Computed values

Sn2VO4F [P2/m] | r2SCAN+rVV10 (remark: the magnetic order is undecided) | highest magnetic moment on any atom: 1.49 μ_B | μ0M: 0.22 T | E(lowest non-FM order) − E(FM): 0.0 meV per magnetic atom
Cr5Mn4FeH10 [P4/m], (100) face | r²SCAN | surface formation energy: 1.63 J/m2
WNF [P21/c] | r²SCAN | computed VBM–CBM gap: 0.66 eV
PbYAuO5 [P212121], no spin | r2SCAN+rVV10 | average volume per atom: 14.5 Å³/atom
LuScFe8B2 [P6/mmm] | r²SCAN | highest magnetic moment on any atom: 2.76 μ_B | μ0M: 1.28 T | magnitude of the spin polarisation P at the Fermi energy: 9 % | E(lowest non-FM order) − E(FM): 32 meV per magnetic atom
Ba3Ni2O5 [Cmme] | r2SCAN+U | theoretical density: 5.91 g/cm3 | energy above the convex hull of competing phases: 68 meV/atom
ThVC2 [P63/mmc] | r²SCAN | theoretical density: 9.82 g/cm3 | energy above the convex hull of competing phases: 344 meV/atom | atomisation energy per atom: 6.64 eV/atom | total DOS at the Fermi energy: 0.51 per eV per atom
V9InSn2 [P42/mmc], (101) face | r²SCAN | surface formation energy: 2.04 J/m2
Ni3BeSi4 [P-1] | r²SCAN | magnetization M: 0.00 μB/atom
CaNi4P2 [P42/mnm], (100) face, no spin | r²SCAN | surface formation energy: 1.60 J/m2
Lu2Zn2O5 [Pnnm] | r²SCAN | computed Eg^dir: 2.73 eV
Fe3Al8 [Cmcm] | r²SCAN | theoretical density: 4.18 g/cm3 | atomisation energy per atom: 4.10 eV/atom | total DOS at the Fermi energy: 0.233 per eV per atom
MgNi6Ga [P4/mmm], (112) surface | PBEsol | electron work function: 4.66 eV
Zr5Pt3C [P63/mcm], (11-22) surface | r²SCAN | electron work function: 3.72 eV
Cu3ZnO4 [P-43n] | r²SCAN | magnetization M: 0.00 μB/atom
IrVO3 [Pm] | r2SCAN+U (remark: the magnetic order is undecided) | highest magnetic moment on any atom: 0.86 μ_B | μ0M: 0.23 T | magnitude of the spin polarisation P at the Fermi energy: 7 % | E(lowest non-FM order) − E(FM): 1 meV per magnetic atom